Calculations on NiAu5Zn6 [Immm] with r²SCAN yield an interband ε2 at 0.5 eV of 69, an interband ε2 at 0.75 eV of 28, an interband ε2 at 1 eV of 13, an interband ε2 at 1.25 eV of 8.6, an interband ε2 at 1.5 eV of 8.1 and an interband ε2 at 2 eV of 9.9.

Calculations on WRu5 [Amm2] with r²SCAN yield an interband ε2 at 0.5 eV of 140, an interband ε2 at 0.75 eV of 66, an interband ε2 at 1 eV of 46, an interband ε2 at 1.25 eV of 42, an interband ε2 at 1.5 eV of 40 and an interband ε2 at 2 eV of 45.

With r²SCAN, we obtain for Ta8Nb2Au [C2/m] an interband ε2 at 0.5 eV of 131, an interband ε2 at 0.75 eV of 78, an interband ε2 at 1 eV of 53, an interband ε2 at 1.25 eV of 37, an interband ε2 at 1.5 eV of 27 and an interband ε2 at 2 eV of 19.

Calculations on NbMo4Cr [P4/mmm] with r²SCAN yield an interband ε2 at 0.5 eV of 50, an interband ε2 at 0.75 eV of 41, an interband ε2 at 1 eV of 48, an interband ε2 at 1.25 eV of 64, an interband ε2 at 1.5 eV of 42 and an interband ε2 at 2 eV of 31.

Calculations on Ca3Rh2Zn9 [Immm] with r²SCAN yield an interband ε2 at 3 eV of 8.2 and an interband ε2 at 5 eV of 4.4.

With r²SCAN, we obtain for HfZn2Ga5 [C2/m] an interband ε2 at 0.5 eV of 55, an interband ε2 at 0.75 eV of 51, an interband ε2 at 1 eV of 44, an interband ε2 at 1.25 eV of 47, an interband ε2 at 1.5 eV of 49 and an interband ε2 at 2 eV of 37.

With r²SCAN, we obtain for LiYbAs [Pnma] an interband ε2 at 3 eV of 6.7 and an interband ε2 at 5 eV of 11.

Calculations on LaYPt2Si2 [P-3m1] with r²SCAN yield an interband ε2 at 0.5 eV of 56, an interband ε2 at 0.75 eV of 44, an interband ε2 at 1 eV of 27, an interband ε2 at 1.25 eV of 22, an interband ε2 at 1.5 eV of 21 and an interband ε2 at 2 eV of 9.4.

Calculations on Ag4SeF3 [I4/mmm] with r²SCAN yield an interband ε2 at 0.5 eV of 4.0, an interband ε2 at 0.75 eV of 0.66, an interband ε2 at 1 eV of 0.13, an interband ε2 at 1.25 eV of 3.3, an interband ε2 at 1.5 eV of 6.5 and an interband ε2 at 2 eV of 1.2.

With r²SCAN, we obtain for AgAu7Ga2Sb2 [I4/mmm] an interband ε2 at 3 eV of 6.3 and an interband ε2 at 5 eV of 4.3.

Calculations on Pt2Sn3 [P6_3/mmc] with r²SCAN yield an interband ε2 at 3 eV of 15 and an interband ε2 at 5 eV of 8.4.

With r²SCAN, we obtain for AgZnAl [P3m1] an interband ε2 at 0.5 eV of 70, an interband ε2 at 0.75 eV of 97, an interband ε2 at 1 eV of 63, an interband ε2 at 1.25 eV of 37, an interband ε2 at 1.5 eV of 30 and an interband ε2 at 2 eV of 20.

With r²SCAN, we obtain for Mg3NiGa3Ge2 [P-62m] an interband ε2 at 3 eV of 23 and an interband ε2 at 5 eV of 7.4.

With r²SCAN, we obtain for ZrIrSi [Pnma] an interband ε2 at 3 eV of 15 and an interband ε2 at 5 eV of 10.

With r²SCAN, we obtain for LaW2Ge2C [P4/mmm] an interband ε2 at 3 eV of 14 and an interband ε2 at 5 eV of 10.

Calculations on La2Pd3PtIn2 [P3m1] with r²SCAN yield an interband ε2 at 3 eV of 10 and an interband ε2 at 5 eV of 8.0.

Calculations on MgSnSb [Cm] with r2SCAN+rVV10 yield an interband ε2 at 0.5 eV of 6.8, an interband ε2 at 0.75 eV of 5.1, an interband ε2 at 1 eV of 4.9, an interband ε2 at 1.25 eV of 4.0, an interband ε2 at 1.5 eV of 6.9 and an interband ε2 at 2 eV of 10.

Calculations on Ca2Pt5Si2 [P4/mmm] with r²SCAN yield an interband ε2 at 3 eV of 11 and an interband ε2 at 5 eV of 5.7.

With r²SCAN, we obtain for AgAuZn2 [Cm] an interband ε2 at 0.5 eV of 56, an interband ε2 at 0.75 eV of 30, an interband ε2 at 1 eV of 27, an interband ε2 at 1.25 eV of 21, an interband ε2 at 1.5 eV of 19 and an interband ε2 at 2 eV of 13.

With r²SCAN, we obtain for NbMnB4 [P6/mmm] an interband ε2 at 0.5 eV of 34, an interband ε2 at 0.75 eV of 22, an interband ε2 at 1 eV of 25, an interband ε2 at 1.25 eV of 22, an interband ε2 at 1.5 eV of 23 and an interband ε2 at 2 eV of 20.

With r²SCAN, we obtain for MgHf2Zr3 [P4/mmm] an interband ε2 at 0.5 eV of 72, an interband ε2 at 0.75 eV of 55, an interband ε2 at 1 eV of 44, an interband ε2 at 1.25 eV of 33, an interband ε2 at 1.5 eV of 28 and an interband ε2 at 2 eV of 21.

With r²SCAN, we obtain for skutterudite BaPt4Ge12 an interband ε2 at 3 eV of 19 and an interband ε2 at 5 eV of 7.7.

With r²SCAN, we obtain for Sc3PdO [Cmcm] an interband ε2 at 0.5 eV of 64, an interband ε2 at 0.75 eV of 28, an interband ε2 at 1 eV of 25, an interband ε2 at 1.25 eV of 26, an interband ε2 at 1.5 eV of 21 and an interband ε2 at 2 eV of 13.

With r²SCAN, we obtain for Sr3Mg2In [P-3m1] an interband ε2 at 3 eV of 5.2 and an interband ε2 at 5 eV of 1.7.

Calculations on Mn23C6 [Fm-3m] with r²SCAN yield an interband ε2 at 3 eV of 18 and an interband ε2 at 5 eV of 10.

With r²SCAN, we obtain for Y3Mg2Au3Sn [Amm2] an interband ε2 at 0.5 eV of 54, an interband ε2 at 0.75 eV of 33, an interband ε2 at 1 eV of 29, an interband ε2 at 1.25 eV of 28, an interband ε2 at 1.5 eV of 29 and an interband ε2 at 2 eV of 19.

With r²SCAN, we obtain for SrY2In3 [P4/mmm] an interband ε2 at 3 eV of 9.8 and an interband ε2 at 5 eV of 4.5.

With r²SCAN, we obtain for Y3Al3Si2 [Cmcm] an interband ε2 at 0.5 eV of 39, an interband ε2 at 0.75 eV of 33, an interband ε2 at 1 eV of 28, an interband ε2 at 1.25 eV of 22, an interband ε2 at 1.5 eV of 21 and an interband ε2 at 2 eV of 22.

Calculations on La2Pd4GeSi3 [P-4m2] with r²SCAN yield an interband ε2 at 0.5 eV of 60, an interband ε2 at 0.75 eV of 45, an interband ε2 at 1 eV of 29, an interband ε2 at 1.25 eV of 21, an interband ε2 at 1.5 eV of 16 and an interband ε2 at 2 eV of 11.

Calculations on ordered YSe0.25S0.75 [P6_3/mmc] with r²SCAN yield an interband ε2 at 3 eV of 1.7 and an interband ε2 at 5 eV of 3.7.

With r²SCAN, we obtain for Y3Ni2Au [P4/mmm] an interband ε2 at 0.5 eV of 32, an interband ε2 at 0.75 eV of 19, an interband ε2 at 1 eV of 14, an interband ε2 at 1.25 eV of 13, an interband ε2 at 1.5 eV of 10 and an interband ε2 at 2 eV of 8.1.

With r2SCAN+U, we obtain for Mg2FeO4 [Fd-3m] an interband ε2 at 3 eV of 0.53 and an interband ε2 at 5 eV of 1.4.